DFT results

With r²SCAN+U, we obtain for tetragonal CuBe4O5 (copper beryllium oxide) in P-4m2 a bulk modulus of 212 GPa.
With r²SCAN, with independent particles, we obtain for triclinic Mo4Al3Ge5 (molybdenum aluminum germanide) in P1 a film k at 365 nm of 2.36 and a n (film, λ = 365 nm) of 3.98.
With HSE06, we obtain for Bi8SiF6 in P1 (wavelength: 193) a refractive index n at 193 nm from the HSE06 band structure of 0.94 and a birefringence Δn (λ = 193 nm, HSE06 bands) of 0.267.
With HSE06, we obtain for monoclinic NbTiHgLiO6 in Pc (remark: without LO-TO splitting) a highest-frequency Γ mode without LO–TO splitting of 862 cm⁻¹.
Calculations on a (1 1 0)-oriented monoclinic ordered Sn0.125Ge0.875B3 surface in Cm with r2SCAN (remark: may be polar) yield a surface energy γ of 2.21 J/m2.
Calculations on monoclinic Sc5O6 (scandium oxide) in C2/m with r2SCAN yield a phonon-limited resistivity at 300 K along the most conductive direction (r2SCAN) of 27.03 uOhm cm.
With r²SCAN+rVV10, we obtain for Mg2Pd2GeTe in P-4m2 a ΔHf of -0.56 eV per atom.
Calculations on monoclinic ordered Rb0.5Na0.5VSi2O6 in C2/m (temperature: 300) with Boltzmann equation in PET-OMat, on a structure that the potential relaxed and DFT didn't yield an average κL at 300 K (MLIP, BTE) of 9.98 W/(m·K), a κL along the highest-κL direction (BTE, MLIP, 300 K) of 14.90 W/(m·K), a lattice contribution to the thermal conductivity at 300 K, minimized over direction (Boltzmann equation, ML interatomic potential) of 0.93 W/(m·K), a κL anisotropy (max/min) at 300 K from the phonon BTE with an ML potential of 16.00, a MLIP-BTE average κ_lat at 300 K with no isotope scattering of 10.03 W/(m·K) and a MLIP-predicted mean relative line width of the phonon modes at 300 K from the Peierls-Boltzmann equation of 1.14 %.
With r2SCAN, we obtain for tetragonal GaSe2 (gallium selenide) in I41 a ρ_calc of 4.59 g cm⁻³, a formation energy ΔEcp relative to the most competing phases of 86 meV atom⁻¹ and a crystal binding energy relative to isolated atoms of 3.13 eV per atom.
Calculations on the (0001) face of hexagonal SnTaS2 (tin tantalum sulfide) in P63/mmc with PBEsol yield a surface energy γ of 0.44 J/m2.
Calculations on a (2 1 0)-oriented tetragonal ordered Mg0.2Cd0.8Cu surface in P4/mmm with r2SCAN yield a surface energy γ of 1.11 J/m2.
Calculations on wurtsalt ZrZnN2 with HSE06 yield a BTE-calculated κ_latt in the direction of easiest heat flow at 300 K (DFT-HSE06) of 9.47 W/(m·K).
With r2SCAN, we obtain for Cs2RbSrSiS4I in P21/c (temperature: 300) a r2SCAN-BTE phonon thermal conductivity at 300 K, maximised over all directions of 0.30 W/(m·K), an isotope-pure κph at T = 300 K, averaged over directions (BTE, r2SCAN) of 0.28 W/(m·K), a fractional four-phonon contribution to the inverse lifetime of heat-carrying phonons at 300 K from Boltzmann transport theory at the r2SCAN level of 20.5 %, a r2SCAN BTE mean free path Λ50 at 50% thermal conductivity accumulation at 300 K of 6.9 nm, a κ_lat along the a axis at 300 K from the phonon Boltzmann equation in r2SCAN of 0.22 W/(m·K) and a BTE-calculated b-direction phonon thermal conductivity κph at 300 K in r2SCAN of 0.30 W/(m·K).
Calculations on the (10-11) surface of Sr2CaOs9Pt3Sb36 in P-3 with r2SCAN (remark: may be polar) yield a surface energy γ of 1.11 J/m2.
Calculations on cubic ordered Sr0.5Ca0.5NiH3 in Fm-3m with phonons alone in PBEsol, at 300 K yield an electronic mean free path ℓ at T = 300 K of 46.3 nm.
With r2SCAN, we obtain for tetragonal Cd5Mg3SbN in P4mm (wavelength: 800, thickness: 10) a minimum plasma frequency over polarization directions of 0.04 eV and a second-largest principal plasma energy ħω_p as a fraction of the largest of 1.
With r2SCAN, we obtain for trigonal Ta2Nb2V7Ge (tantalum niobium vanadium germanide) in P-3m1 a bulk modulus of 199 GPa.
Calculations on monoclinic ordered Ba0.5Sr0.5MgZnP2 in P21/m with HSE06 yield a theoretical bandgap of 1.49 eV.
With the RPA on the rivals' mixture (on r²SCAN's orbitals), we obtain for rhombohedral In2Sn2Sb3 (indium tin antimonide) in R-3m a ΔE_RPA relative to the competing phase mixture of 67 meV atom⁻¹.
Calculations on tetragonal Be6SiO8 in I-42m with r²SCAN, at 300 K with vibrations yield a mean atomic volume at T = 300 K (r²SCAN, lattice vibrations included) of 7.67 Å³ per atom.
With r²SCAN+U, we obtain for chromatite (calcium chromate(VI)) a ρ_calc of 3.17 g cm⁻³ and a formation energy ΔEcp relative to the most competing phases of -159 meV atom⁻¹. In experiments on it, the density is 3.12 g/cm³.
Calculations on the (0 0 1) face of tetragonal Ag2ZnTiSe4 (silver zinc titanium selenide) in I-42m with r2SCAN yield an IP of 5.72 eV.
With r2SCAN, we obtain for orthorhombic Zn4Sn3O10 (zinc tin oxide) in Pmn21 a ΔHf of -1.74 eV per atom.
Calculations on monoclinic NbTiO3N in C2/m with r²SCAN+U yield a ρ_calc of 4.57 g cm⁻³ and a formation energy ΔEcp relative to the most competing phases of 56 meV atom⁻¹.
With r2SCAN, we obtain for tetragonal HfAl2Ge (hafnium aluminum germanide) in I4/mmm an elastic shear modulus of 73 GPa and an E-modulus of 182 GPa.
Calculations on BaRe2O8 in I-4 with G₀W₀@r²SCAN (with r²SCAN's spin-orbit coupling added) yield a theoretical lowest direct G₀W₀ quasiparticle gap including SOC of 7.01 eV and a theoretical difference between the direct and fundamental band gaps (G0W0+SOC) of 0.03 eV.
With HSE06, we obtain for monoclinic TiSi39C40 in Pm a cell volume per atom of 10.3 Å³ per atom.
Calculations on Na2SnBi in P4/mmm with r²SCAN+rVV10 yield a cell volume per atom of 26.6 Å³ per atom.
With r²SCAN+rVV10, we obtain for rhombohedral Mg2Cu3SbO6 in R-3c a ρ_calc of 5.40 g cm⁻³, a formation energy ΔEcp relative to the most competing phases of -11 meV atom⁻¹ and a crystal binding energy relative to isolated atoms of 4.73 eV per atom.
Calculations on Mg7NiO8 in R-3m (temperature: 300) with Boltzmann equation in PET-OMat, on a structure that the potential relaxed and DFT didn't yield a MLIP-predicted mean relative line width of the phonon modes at 300 K from the Peierls-Boltzmann equation of 1.01 %, a τ_4ph⁻¹/τ_tot⁻¹ for heat-carrying phonons at T = 300 K (machine-learned potential, Boltzmann equation) of 10.2 % and a phonon mean free path at 50% cumulative lattice thermal conductivity at 300 K (BTE, machine-learning potential) of 13.5 nm.
Calculations on the (100) surface of La5Ge3N in P4/ncc with PBEsol yield a surface energy γ of 0.81 J/m2.
With HSE06, on the structure from r²SCAN+U, of the electrons alone, at long wavelengths, we obtain for orthorhombic SrV10O15 (strontium vanadium oxide) in Cmce a refractive index anisotropy (Δn) of 0.774 and a refractive index (RI) of 2.649.